Within DFT (r2SCAN), B2NSb (space group Cmm2) (remark: doubtful: it includes the strain energy of another functional's geometry) is found to have a formation energy per atom of 0.61 eV per atom.
Within PET-OMat-S (machine-learned potential), WMnZn (space group Ama2) is found to have a formation energy per atom of 0.16 eV per atom.
Within DFT (r2SCAN), Cu2InScO4 (space group P2/m) (remark: doubtful: it includes the strain energy of another functional's geometry) is found to have a formation energy per atom of -1.97 eV per atom.
CoRuGeSi (space group Pmn21) was studied in MACE-MPA-0 (machine-learned potential), where its formation energy per atom equals -0.38 eV per atom.
Ce3In (space group Pm-3m) was studied in SevenNet-l3i5 (machine-learned potential), where its formation energy per atom equals -0.21 eV per atom.
Au4NCl (space group I-4m2) was studied in PET-OMAD-S (machine-learned potential), where its formation energy per atom equals 0.57 eV per atom.
Within SevenNet-l3i5 (machine-learned potential), PdIr2Si3 (space group P4mm) (remark: doubtful: it relaxed to a cell whose proportions differ from the given one's by over 8%) is found to have a formation energy per atom of -0.50 eV per atom.
Within DFT (LDA), spinel MgNi2O4 (in the ferromagnetic phase) (remark: doubtful: it includes the strain energy of another functional's geometry) is found to have a formation energy per atom of -1.52 eV per atom.
Within DFT-PBE, Zn2SnGeO6 (space group R3) (remark: doubtful: it includes the strain energy of another functional's geometry) is found to have a formation energy per atom of -1.48 eV per atom.
Within DFT-PBEsol, ZrCo6Ge3Si3 (space group P-6m2) is found to have a formation energy per atom of -0.52 eV per atom.
InGaSeTe (space group Pbcm) was studied in DFT (LDA) (remark: doubtful: it includes the strain energy of another functional's geometry), where its formation energy per atom equals -0.34 eV per atom.
BeFe5O8 (space group F-43m) was studied in PBE+U, where its formation energy per atom equals -1.79 eV per atom.
GeTiSe4 (space group Cmmm) was studied in DFT (LDA) (remark: doubtful: it includes the strain energy of another functional's geometry), where its formation energy per atom equals -0.45 eV per atom.
Within DFT-PBE, SrCa6Sn (space group P4/mmm) (remark: doubtful: it includes the strain energy of another functional's geometry) is found to have a formation energy per atom of -0.16 eV per atom.
Within PET-OMat-S (machine-learned potential), SnSSe (space group Cm) is found to have a formation energy per atom of -0.36 eV per atom.
Within DFT-PBE, Pd4GeHf (space group P-6m2) (remark: doubtful: it includes the strain energy of another functional's geometry) is found to have a formation energy per atom of -0.49 eV per atom.